Calculated properties

α-silicon nitride, interstitial C (Cᵢ) by r2SCAN meta-GGA → volume that one added C atom takes up 16.2 Å³, change of the cell's net moment with one C atom added 0.00 μB
NiAs-type CuSn by r2SCAN meta-GGA → density 8.14 g/cm³, energy above competing phases 10 meV/atom, cohesive energy 3.54 eV/atom, states at Fermi level 0.31 per eV per atom
calcite-type AlBO3 (R-3c) by r2SCAN meta-GGA → density 3.60 g/cm³, energy above competing phases 2 meV/atom, cohesive energy 6.62 eV/atom
ZnMnB₄C₁₆N₁₆ (No. 164) by r2SCAN+rVV10 → volume 15.1 Å³ per atom
scandium tribromide (ScBr₃) (No. 194) by HSE06 hybrid DFT → theoretical least direct gap 3.24 eV, theoretical band gap with spin-orbit coupling 3.22 eV; vs measured: ScBr3 (R-3): optical gap 3.5 eV (p to d band edge, approximate, optical absorption)
brownmillerite-type dicalcium aluminate(010) by r2SCAN meta-GGA → adsorption energy of NH3 by the try's functional -1.79 eV
Ca₂Sn₃O₈ (No. 12) by r2SCAN+rVV10 → bulk modulus 125 GPa
Sc3TlN (Pm-3m), (310) surface by r2SCAN+rVV10 → work function 3.24 eV
HfCoSi(210) (No. 62) by r2SCAN meta-GGA → surface energy 2.28 J/m²
Sc₄Ti₃O₁₂ (No. 2), gap: HSE06, wavelength: 589, thickness: 500 by r2SCAN with independent particles and HSE06's gap, where absorption reaches 1 per μm → photon energy at which absorption reaches 1 per μm 4.63 eV
bixbyite In2O3 (Ia-3), interstitial Te by the study of a defect (r2SCAN, against HSE06's band edges) → defect's formation energy in mid-gap, under the growth that favours it 2.82 eV, interstitial's formation energy in mid-gap, from its element 2.82 eV
Y₃Pd(021) (No. 62) by r2SCAN meta-GGA → surface energy 1.13 J/m²
TlPrS2 (R-3m) by r2SCAN+rVV10 → volume 28.1 Å³ per atom
CsNbN₂ (No. 227) by r2SCAN meta-GGA → density 4.79 g/cm³, energy above competing phases 9 meV/atom, cohesive energy 5.18 eV/atom
Y₇IrV₈O₃₂ (No. 82) by r2SCANh → formation energy -3.03 eV per atom
Sr₃MoO₆ (No. 148) by r2SCAN meta-GGA → shear modulus 38 GPa, Young's modulus 100 GPa
ordered Sc₄.₅Al₁.₅N (No. 123) by r2SCAN meta-GGA → shear modulus 75 GPa, Young's modulus 178 GPa
Sr₃Sc₄O₉ (No. 146) by r2SCAN+U, at the ground state's structure → estimated depth of Ce³⁺'s 5d level below the conduction band 0.81 eV
AuSiP (R3m) by HSE06 hybrid DFT → theoretical least direct gap 1.59 eV, theoretical band gap with spin-orbit coupling 1.27 eV
SrBi₂ (No. 12) by r2SCAN+rVV10 → volume 36.9 Å³ per atom
MgHf₃Pt₂ (No. 26), neutral Hf vacancy (V(Hf)), Hf-rich limit by r2SCAN meta-GGA → formation energy 1.86 eV
Zr7SnO16 (P1) by HSE06 hybrid DFT → theoretical band gap 5.36 eV
ThFeAl4 (Pmma) by r2SCAN meta-GGA → formation energy -0.37 eV per atom
Sr₂La₂CoFeO₈ (No. 65) by r2SCAN meta-GGA → volume 13.1 Å³ per atom